Task: estimate the rVV10 result for the neutral V_Hf defect (site 1 of 4) in ordered Hf₀.₈Ti₀.₂S₀.₈Se₁.₂ in P3m1 (45-atom cell).
Answer: density of states N(E) averaged over approximately EF ± 0.4 eV 0.208 states/eV per atom

Q: What does vdW-DF-cx give for 1T-PtSe2 in P-3m1?
A: The density of states N(E) averaged over approximately EF ± 0.4 eV is 0.254 states/eV per atom.